Calculated properties

crystal  case  functional  remark  result
exchange reaction IrF6(g) + AlH3(g) → IrHF5(g) + AlH2F(g)  -  ωB97X-D3(BJ)  -  Ir-F distance (reacting bond in the first reactant) 1.83 Å; Ir-F Mayer bond order (reacting bond in the first reactant) 0.96; Hirshfeld charge on the Ir in the first reactant 0.87 e; Al-H distance (reacting bond in the second reactant) 1.59 Å; Al-H Mayer bond order (reacting bond in the second reactant) 0.95; Hirshfeld charge on the Al in the second reactant 0.49 e
product complex of the gas-phase protolysis IrF6 + HN(CH3)2 → Ir(N(CH3)2)F5 + HF  on the quartet potential energy surface  ωB97X-D3(BJ)  -  Ir-F distance (bond that the reaction breaks) 3.61 Å; Ir-F Mayer bond order (bond that the reaction breaks) 0.03; H-N distance (bond that the reaction breaks) 2.76 Å; H-N Mayer bond order (bond that the reaction breaks) 0.00; Ir-N distance (bond that the reaction forms) 2.01 Å; Ir-N Mayer bond order (bond that the reaction forms) 0.73
the transition state of the gas-phase ligand exchange IrF6 + BCl3 → IrClF5 + BCl2F  quartet path, step 2 of 2  ωB97X-D3(BJ)  -  Ir-F distance (bond that the reaction breaks) 2.29 Å; Ir-F Mayer bond order (bond that the reaction breaks) 0.20; B-Cl distance (bond that the reaction breaks) 3.36 Å; B-Cl Mayer bond order (bond that the reaction breaks) 0.00; Ir-Cl distance (bond that the reaction forms) 3.13 Å; Ir-Cl Mayer bond order (bond that the reaction forms) 0.24
gaseous IrF4⁺  triplet, cation of: iridium tetrafluoride  ωB97X-D3(BJ)  a ground state's spin is unsure  Ir-F distance (center to ligand) 1.777 Å; smallest F-Ir-F angle 90 degrees; largest F-Ir-F angle 180 degrees
exchange reaction IrF6(g) + AlI3(g) → IrF5I(g) + AlFI2(g)  -  ωB97X-D3(BJ)  -  Ir-F distance (reacting bond in the first reactant) 1.83 Å; Ir-F Mayer bond order (reacting bond in the first reactant) 0.96; Hirshfeld charge on the Ir in the first reactant 0.87 e; Al-I distance (reacting bond in the second reactant) 2.43 Å; Al-I Mayer bond order (reacting bond in the second reactant) 1.29; Hirshfeld charge on the Al in the second reactant 0.35 e
IrF6 + SiH3N(CH3)2 → Ir(N(CH3)2)F5 + SiH3F (ligand exchange, gas phase)  -  ωB97X-D3(BJ)  -  Ir-F distance (reacting bond in the first reactant) 1.83 Å; Ir-F Mayer bond order (reacting bond in the first reactant) 0.96; Hirshfeld charge on the Ir in the first reactant 0.87 e; Si-N distance (reacting bond in the second reactant) 1.72 Å; Si-N Mayer bond order (reacting bond in the second reactant) 1.11; Hirshfeld charge on the Si in the second reactant 0.34 e
TS for the homogeneous vapor-phase exchange of ligands that converts IrF6 and SiCl4 into IrClF5 and SiCl3F  quartet path, step 2 of 2  ωB97X-D3(BJ)  -  Ir-F distance (bond that the reaction breaks) 2.68 Å; Ir-F Mayer bond order (bond that the reaction breaks) 0.07; Si-Cl distance (bond that the reaction breaks) 3.49 Å; Si-Cl Mayer bond order (bond that the reaction breaks) 0.02; Ir-Cl distance (bond that the reaction forms) 3.07 Å; Ir-Cl Mayer bond order (bond that the reaction forms) 0.18
gaseous IrF⁺  quartet, cation of: iridium monofluoride  ωB97X-D3(BJ)  -  Ir-F distance 1.811 Å
gaseous IrFCl3⁻  triplet, anion of: trichlorofluoroiridium  ωB97X-D3(BJ)  -  Ir-F distance 1.926 Å; Ir-Cl distance (center to ligand) 2.270 Å; smallest Cl-Ir-Cl angle 91 degrees; largest Cl-Ir-Cl angle 177 degrees; smallest Cl-Ir-F angle 89 degrees; largest Cl-Ir-F angle 180 degrees
gaseous IrF2Cl⁺  quartet, cation of: chlorodifluoroiridium  ωB97X-D3(BJ)  a ground state's spin is unsure  Ir-F distance (center to ligand) 1.809 Å; Ir-Cl distance 2.098 Å; Cl-Ir-F angle 100 degrees; F-Ir-F angle 160 degrees
intermediate in the gas-phase protonolysis reaction IrF6 + HCl → IrClF5 + HF  quartet, whose only reacting bonds are the old Ir-F and the new H-F  ωB97X-D3(BJ)  -  Ir-F distance (bond that the reaction breaks) 2.09 Å; Ir-F Mayer bond order (bond that the reaction breaks) 0.37; H-Cl distance (bond that the reaction breaks) 1.82 Å; H-Cl Mayer bond order (bond that the reaction breaks) 0.28; Ir-Cl distance (bond that the reaction forms) 3.60 Å; Ir-Cl Mayer bond order (bond that the reaction forms) 0.03
gas-phase proton-transfer reaction IrF6 + N2H4 → Ir(NH2NH)F5 + HF  -  ωB97X-D3(BJ)  -  Ir-F distance (reacting bond in the first reactant) 1.83 Å; Ir-F Mayer bond order (reacting bond in the first reactant) 0.96; Hirshfeld charge on the Ir in the first reactant 0.87 e; H-N distance (reacting bond in the second reactant) 1.02 Å; H-N Mayer bond order (reacting bond in the second reactant) 0.99
gaseous IrF2⁺  quintet, cation of: iridium difluoride  ωB97X-D3(BJ)  -  Ir-F distance (center to ligand) 1.810 Å; F-Ir-F angle 180 degrees
the gas-phase protolysis IrF6 + (CH3)3CNH2 → Ir((CH3)3CNH)F5 + HF  -  ωB97X-D3(BJ)  -  Ir-F distance (reacting bond in the first reactant) 1.83 Å; Ir-F Mayer bond order (reacting bond in the first reactant) 0.96; Hirshfeld charge on the Ir in the first reactant 0.87 e; H-N distance (reacting bond in the second reactant) 1.02 Å; H-N Mayer bond order (reacting bond in the second reactant) 0.99
TS for the homogeneous vapor-phase exchange of ligands that converts IrF6 and Al(CH3)2Cl into IrClF5 and Al(CH3)2F  quartet path  ωB97X-D3(BJ)  -  Ir-F distance (breaking bond) 2.68 Å; Ir-F Mayer bond order (breaking bond) 0.10; Al-Cl distance (breaking bond) 2.11 Å; Al-Cl Mayer bond order (breaking bond) 1.08; Ir-Cl distance (forming bond) 3.11 Å; Ir-Cl Mayer bond order (forming bond) 0.19